Computed values

amorphous In-Zn-O with In:Zn = 1:1, Zn atom (bonded to 4 O; to 5 O without the defect; 3.11 Å from the defect) at interstitial H (charge -1; as a hydroxyl; nearest metals In at 2.5 Å, In at 2.5 Å, In at 2.7 Å, Zn at 2.8 Å and In at 2.9 Å) | r²SCAN (remark: such values missed their lab check; a learned potential made the glass; it may ionize in a larger cell; metals trap two of the electrons, and in HSE06 such forms are almost never as stable as charge +1) | quadrupole coupling C_Q of ⁶⁷Zn 20.4 MHz | field-gradient asymmetry η 0.61
surface reaction CH3CH2OH(ads) → CH3CH2O(ads) + H(ads) on Ir(111) precovered with 1.9 ethylcyclopentadienyl groups per nm², 1.61 nm² cell | harmonic transition-state theory on optB88-vdW//rev-vdW-DF2 (remark: the same calculation in rev-vdW-DF2 missed its lab check on clean surfaces' barriers; any barrier to entering the layer is left out) | log10 of the reaction probability per collision from the gas (300 °C, if the layer doesn't block it) -2.7